Computed values

According to GW (G₀W₀@PBE), Hf2CO2 (I-4m2, #119) (under 3 GPa) has a calculated electronic band gap of 1.29 eV.

At the revPBE+D3(BJ) level, CaHg2SnO5 (P3m1, #156) shows a calculated electronic band gap of 0.00 eV.